Computed values

Q: What does PET-MAD-S 1.6 (machine-learned potential) give for Ta2Nb2AsP3 (Cm)?
A: The formation energy is -0.97 eV per atom.

Task: estimate the PBE+D3 result for wurtzite SiC (started as wurtzite).
Answer: formation energy -0.26 eV per atom
Experiment gives SiC (phase not stated) a formation enthalpy of -65.3 kJ/mol (298 K).

Task: estimate the PET-OMAD-S (machine-learned potential) result for cubic H3 Mg1 Tl1 (#221).
Answer: formation energy 0.05 eV per atom

Task: estimate the GGA-PBEsol result for tetragonal Ga1 In1 N1 Sb1 (#123).
Answer: formation energy 0.61 eV per atom

Q: What does LDA give for orthorhombic Pb2 Se6 Ti1 V1 (#25)?
A: The formation energy is -0.52 eV per atom.

Q: What does rVV10 give for cubic Au1 O2 (#227)?
A: The formation energy is 0.22 eV per atom.

Q: What does SevenNet-0 (machine-learned potential) give for orthorhombic Ge2 Hf1 Se8 Zr1 (#21) (remark: doubtful: it relaxed to a cell whose proportions differ from the given one's by over 8%)?
A: The formation energy is -0.61 eV per atom.

Task: estimate the SevenNet-0 (machine-learned potential) result for orthorhombic Hf1 O8 Si2 Zr1 (#21).
Answer: formation energy -2.85 eV per atom

Task: estimate the SevenNet-0 (machine-learned potential) result for CsCl-type SnSb.
Answer: formation energy 0.13 eV per atom

Q: What does MACE-MPA-0 (machine-learned potential) give for monoclinic La4 Lu1 O9 Y1 (#8)?
A: The formation energy is -3.60 eV per atom.

Task: estimate the GGA-PBEsol result for In2GaAlP4 (R3m).
Answer: formation energy -0.31 eV per atom

Task: estimate the GGA-PBE result for orthorhombic Nb1 P2 Ta1 (#26).
Answer: formation energy -0.25 eV per atom

Task: estimate the PET-OMat-S (machine-learned potential) result for tetragonal Co1 Fe1 Ni5 Pt1 (#123).
Answer: formation energy -0.06 eV per atom

Q: What does LDA give for Sn2GeSi2 (Imm2)?
A: The formation energy is 0.13 eV per atom.

Task: estimate the PET-OMat-S (machine-learned potential) result for tetragonal C1 Cr1 N1 Zr1 (#123) (remark: not the ground state).
Answer: formation energy -0.59 eV per atom

Q: What does GGA-PBEsol give for tetragonal Ag3 Co3 Sn2 (#99)?
A: The formation energy is 0.12 eV per atom.